trisilylamine adsorbed on bare TiN(111), ending in Ti, 1.08 intact molecules per nm² by r²SCAN+rVV10 (remark: may include a change of the slab's magnetic state; the slab's magnetism is unchecked; the slab's magnetism is probably much exaggerated; at best metastable, as a reacted form is lower in r2SCAN+rVV10) → energy cost of deforming the surface to its adsorbed geometry 0.11 eV, E_def(adsorbate) 4.44 eV, E_int between the deformed adsorbate and surface -11.30 eV, nonlocal vdW term of the adsorption energy -0.69 eV
polar orthorhombic (Pca21) ZrO2 with Se on 6.25% of the anion sites, stress-free, Zr32O60Se4 cell, single domain, axis 1 the long one and 3 along the polarization as counted from fluorite by PBEsol (remark: not checked against measurements) → piezo coefficient d33 -7.0 pm/V, piezo coefficient d31 -1.3 pm/V, piezo coefficient d32 -1.0 pm/V, piezo coefficient d15 -1.8 pm/V, piezo coefficient d24 6.8 pm/V, d33,f (clamped film, along c) -7.87 pm/V
amorphous SiO2 bearing 4.1 silicon-bound CH3 groups per square nanometer, Al atom (bonded to 3 C, and to O of the surface) of intact adsorbed AlEt3, coverage 0.69 × 10¹⁴ cm⁻² by HSE06 ΔSCF on r²SCAN+rVV10 geometries (remark: its lab check passed, but had no case like this; one small patch, and a learned potential made the glass; its calibration, in a metal, may not carry over; at best metastable, as a reacted form is lower) → binding energy Eb of the aluminum 2p3/2 level with respect to the vacuum level of the surface without adsorbates (calibrated to one measured line) 76.92 eV
dissociation of adsorbed cyclo[C(O)CH2CHCHCHCHCH2CH] into cyclo[C(O)CH2CHCHCHCHCHCH]* and H* on Cu(111) by r²SCAN+rVV10//rev-vdW-DF2 (remark: the same calculation in rev-vdW-DF2 missed its lab check) → barrier height from the adsorbed reactant to the transition state 0.99 eV
gaseous SiF3Br, name: bromotrifluorosilane by PBE0-D3(BJ)//ωB97X-D3(BJ) (remark: not checked against measurements) → adiabatic electron affinity 0.51 eV, anion vertical detachment energy 2.82 eV
monoclinic hafnium oxide, interstitial nickel by HSE06 (remark: a lower state may be missing; this method missed its lab check on levels) → emission FWHM at 300 K for electron capture in charge state +2 0.80 eV
one Zr atom on suspended single-layer 1H-MoS2 containing one Mo vacancy, relaxed adsorption geometry by r²SCAN+rVV10 (remark: this method missed its lab check) → out-of-plane distance from the centre plane of the sheet 0.00 angstrom
amorphous ternary oxide containing gallium and zinc in a mole ratio of 1 to 2, O atom (of a hydroxyl; neighbours Ga at 1.87 Å (which has 3 O), Zn at 2.03 Å (4 O), Zn at 2.15 Å (4 O); H at 1.020 Å; 1.02 Å from the defect) at an O vacancy holding two H (charge +2; as one H on metal and a hydroxyl; the missing O was bonded to 2 Ga and 1 Zn; nearest metals Ga at 1.8 Å, Ga at 1.9 Å, Zn at 2.3 Å, Zn at 2.7 Å and Zn at 3.6 Å) by LAK ΔSCF on r²SCAN geometries (remark: a learned potential made the glass; without the cell's charged background, about 0.2 eV higher per unit of positive charge) → O 1s chemical shift in binding energy, referenced to the average of all O sites in the defect-free film 2.27 eV
gas-phase reaction Mo(NtBu)2Cl2 → Mo(NtBu)2Cl + Cl by a collision-limit estimate on ωB97M(2)//PBE0-D3(BJ) (remark: not checked against measurements) → upper limit of log10 k∞ (k∞ in s⁻¹) at 200 °C -28.0, upper limit of log10 k∞ (k∞ in s⁻¹) at 300 °C -20.1, upper limit of log10 k∞ (k∞ in s⁻¹) at 400 °C -14.4
a free-standing (110) film of 8 cation layers cut from polar orthorhombic (Pca21) ZrO2, polar axis c, bare by r²SCAN+rVV10 (remark: not checked against measurements) → cation layer 1 effective coordination number (layers numbered from the surface, mean of top and bottom) 5.2, cation layer 2 effective coordination number (layers numbered from the surface, mean of top and bottom) 6.6, cation layer 3 effective coordination number (layers numbered from the surface, mean of top and bottom) 6.8, cation layer 4 effective coordination number (layers numbered from the surface, mean of top and bottom) 6.8
gaseous Ni(C5H5)2, from the crystal with space group P21/c, 2 formula units per primitive cell, an ordered model of a disordered crystal by r²SCAN on an unrelaxed geometry taken from a crystal → energy of the S = 0 state relative to the S = 1 state 96 kJ/mol
gaseous RuOBr2, name: dibromooxoruthenium by ωB97M-V//ωB97X-D3(BJ) (remark: not checked against measurements; a ground state's spin is unsure) → vertical ionization energy 9.68 eV, adiabatic ionization energy 9.62 eV, vertical EA 2.89 eV, adiabatic electron affinity 3.18 eV
amorphous In-Ga-Zn-O (In:Ga:Zn = 2:1:1), O atom (neighbours Ga at 1.87 Å (which has 4 O), Zn at 1.96 Å (4 O), In at 2.20 Å (5 O); H at 2.24 Å; 2.24 Å from the defect) at an O vacancy holding two H (charge +1; as two H on metals; the missing O was bonded to 1 In, 1 Ga and 1 Zn; nearest metals Zn at 1.7 Å, Ga at 2.0 Å, In at 2.3 Å, Ga at 2.8 Å and Zn at 3.6 Å) by LAK on r²SCAN geometries (remark: a learned potential made the glass; the structure isn't a minimum in HSE06; this form is never the stable one in HSE06) → s contribution to the local spin moment in the PAW sphere 0.003 electrons, np↑ − np↓ within the atomic PAW sphere 0.095 electrons
dissociative electron attachment to gas-phase MoHCl yielding MoH⁻ + Cl by CCSD(T)//ωB97X-D3(BJ) (remark: not checked against measurements; a ground state's spin is unsure; spin-contaminated) → thermodynamic threshold energy at 0 K 3.28 eV
reaction between adsorbed RhCl(PF3)2 and one hydrogen adatom giving surface-bound Rh(PF3)2 and HCl on the Si-terminated (011) face of MnP-structured RhSi (axes chosen so that b < a < c) by rev-vdW-DF2 → Rh-Cl bond length in the transition state (breaking bond) 2.92 angstrom, dTS(Cl-H), forming bond 1.45 angstrom, imaginary frequency of the transition state (magnitude, rigid slab) 144 cm⁻¹, q_Bader(ads) at the TS -0.48 e, ΔE_ZPE‡ for the forward reaction -0.09 eV
heterostructure of monolayer GaS on polar monolayer CuInP2S6, (√3×√3)R30° on (1×1), polar layer strained to fit, with GaS on its Cu-free face and its dipole pointing away from that face by optB86b-vdW (remark: not checked against measurements) → VBO (GaS − polar layer) 0.158 eV, top of the GaS valence band referred to the vacuum level under the polar layer -5.915 eV, CBM of GaS relative to the CBM of the polar layer 1.136 eV, conduction band edge Ec of GaS with respect to the vacuum level beneath the polar layer -3.474 eV
H-free amorphous silicon oxycarbide with 9 at.% C (Si42C10O64 model), one CO molecule, min.-energy site, 1 cell, d(center–nearest atom) = 3.19 Å in pristine glass, min. contact d(C···O) = 3.03 Å by rev-vdW-DF2 on r²SCAN+rVV10 geometries (remark: not checked against measurements; the glass is a bond-switching model; for the intact gas, which may also react with the glass) → solution energy (relative to the free gas, negative if bound) -0.33 eV
gas-phase electron-impact dissociative ionization e + ClF4 → ClF3⁺ + F + 2e by PBE0-D3(BJ)//ωB97X-D3(BJ) (remark: not checked against measurements) → thermodynamic threshold energy at 0 K 12.97 eV
amorphous In-Ga-Zn oxide (In:Ga:Zn = 4:2:3), O atom (bonded to 2 In and 1 Zn; 3.55 Å from the defect) at interstitial H (charge +1; as a hydroxyl; nearest metals Zn at 2.4 Å, Zn at 2.5 Å, Ga at 2.6 Å, In at 2.7 Å and In at 2.8 Å) by r2SCAN (remark: not checked against measurements; a learned potential made the glass; without the cell's charged background, about 0.2 eV higher per unit of positive charge; with the core hole its sign may differ) → O 1s binding energy shift without final-state effects, relative to the O average in the defect-free film -0.59 eV, defect-induced initial-state shift in the O 1s binding energy of the same atom 0.03 eV
reaction Rh(cod)Cp(g) + 35/2 HCHO(g) → Rh(s) + 35/2 CO(g) + 13 CH4(g), cod: 1,5-cyclooctadiene by rev-vdW-DF2 (remark: this method missed its lab check, putting depositions too far uphill) → electronic reaction energy ΔEr -6.68 eV, ΔG at 200 °C with each gas at 1 bar -15.39 eV, ΔG at 300 °C with each gas at 1 bar -17.11 eV, ΔG at 400 °C with each gas at 1 bar -18.80 eV
orthorhombic Hf0.5Zr0.5O2 MIM structure (W(001) electrodes, O excess of 6.0 atoms/nm²), W atom (bonded to 14 W at 2.69 to 3.27 Å; 3.2 Å into the electrode from the electrode's outer plane that the polarization points towards) in a stack by PBEsol ΔSCF on r²SCAN geometries (remark: atoms' shifts narrowly missed their lab check; one small model of the interface; the stack has a lower, rebuilt form) → XPS binding energy of W 4f7/2 with respect to the Fermi level, calibrated to a single experimental line 31.04 eV, W 4f core-level shift relative to the mean binding energy inside the electrode -0.01 eV, W 4f BE shift due to initial-state effects, relative to the average BE inside the electrode -0.01 eV, W 4f ΔBE (screening contribution, vs. electrode-interior average) 0.00 eV
wurtzite Al0.67Sc0.33N with In on 12.5% of the cation sites, stress-free, one quasi-random Al26Sc16In6N48 cell, single domain by PBEsol (remark: the same calculation in r2SCAN+rVV10 missed its lab check) → piezo coefficient d33 24.6 pm/V, piezo coefficient d31 -9.1 pm/V, piezo coefficient d15 -3.2 pm/V, d33,f (clamped film, along c) 12.61 pm/V
gaseous AgCl(N2)⁺, doublet, cation of: chloro(dinitrogen)silver by ωB97X-D3(BJ) → Ag Hirshfeld charge 0.59 e, Cl Hirshfeld charge 0.24 e, Hirshfeld charge on the dinitrogen ligand 0.17 e, net Hirshfeld spin population at the Ag site 0.06, net Hirshfeld spin population at the Cl site 0.94, Hirshfeld spin population on the dinitrogen ligand 0.00
Au4 cluster adsorbed on clean alpha-Al2O3(0001), energetically preferred flat adsorption geometry by r²SCAN+rVV10 (remark: the flat form isn't level) → minimum Au–Au distance within the cluster 2.52 angstrom, shortest distance to a surface O atom 2.12 angstrom, Q_Bader of the cluster -0.22 e, net spin magnetization of the cluster by Hirshfeld partitioning 0.0 μ_B, adhesion energy from a single-point free-cluster reference at the supported geometry (positive if bound) 3.48 eV